Calculated properties

According to r²SCAN+rVV10, Te (space group R-3) has a gap slope with pressure of -221 meV/GPa, a calculated gap slope with log volume of 4.14 eV, a calculated least direct gap slope with log volume of 3.75 eV and a hydrostatic bulk modulus of 18.8 GPa. When Te (P3121) is measured, the bulk modulus is 23 GPa (298 K, isothermal). When Te (phase not stated) is measured, the pressure slope of the gap is -160 meV/GPa (electrical measurements, to 2 kbar).

According to r²SCAN+rVV10, TaSeS (space group P-3m1) has a bulk modulus of 49 GPa.

According to r2SCAN, Ge<sub>4</sub>Li<sub>3</sub>Ni<sub>4</sub> (space group I-43m) has an interband ε2 (0.5 eV) of 48, an interband ε2 (0.75 eV) of 40, an interband ε2 (1 eV) of 24, an interband ε2 (1.25 eV) of 18, an interband ε2 (1.5 eV) of 13 and an interband ε2 (2 eV) of 15.

At the r2SCAN level, IrSiY<sub>2</sub> (space group P2<sub>1</sub>/m) shows an elastic constant (C44) of 33.5 GPa, an elastic constant (C55) of 30.1 GPa, an elastic constant (C66) of 44.9 GPa, an elastic constant (C15) of 8.0 GPa, an elastic constant (C25) of -8.4 GPa and an elastic constant (C35) of -7.7 GPa.